Q: What does DFT-r2SCAN give for an O atom (bonded to 2 Ga; 3.86 Å from the defect) at an O vacancy holding one H (charge -1; as H on metal; the missing O was bonded to 1 In, 1 Ga and 1 Zn; nearest metals Zn at 1.5 Å, Ga at 2.0 Å, In at 2.8 Å, In at 3.2 Å and Ga at 3.3 Å) in InGaZnO₄ (amorphous, quench rate = 270 K/ps) (remark: not checked against measurements; a learned potential made the glass; it may ionize in a larger cell; metals trap two of the electrons, and in HSE06 such forms are almost never as stable as charge +1; without the cell's charged background, about 0.2 eV higher per unit of positive charge; with the core hole its sign may differ)?
A: The O 1s binding energy shift without final-state effects, relative to the O average in the defect-free film is -0.51 eV and the change in the atom's initial-state O 1s binding energy on introducing the defect is -0.21 eV.